compound	space group	case	functional	remark	result
YAl3N4	Cm	Mg incorporated on the Al sublattice, ordered-alloy cell, site 2a, N coordination number 4, mean interatomic distance to these N atoms 1.95 Å	r²SCAN	this charge state isn't settled	Bader charge of the Mg atom in charge state +2 1.69 e
tetragonal BaTiO3	P4mm	Mg interstitial	r²SCAN	the perfect host is probably unstable at 0 K	Bader charge of the Mg atom in charge state +2 1.71 e
MgCl2 surface with (10-14) orientation	-	top Mg atom (originally bonded to 5 Cl) carrying 1 OH (the surface has 1 Cl fewer), 1.56 nm² supercell	r2SCAN+rVV10	-	net Bader charge on the Mg atom 1.74 e; total Bader charge of the ligands -0.88 e; outward atomic displacement of Mg -0.27 Å; shortest Mg-surface bond distance, d_min 2.40 Å; number of remaining Mg–surface bonds 4
CuAu-ordered GaAlAs2	P-4m2	Mg on Al's site, an ordered alloy	r²SCAN	-	Bader charge of the Mg atom in charge state -1 1.59 e
rhombohedral Sb2Te3	-	Mg incorporated on the Sb sublattice	r2SCAN+rVV10	-	Bader charge of the Mg atom in charge state -1 1.61 e
tetragonal perovskite PbTiO3	-	Mg incorporated on the Pb sublattice	r²SCAN	-	Bader charge of the Mg atom in charge state 0 1.77 e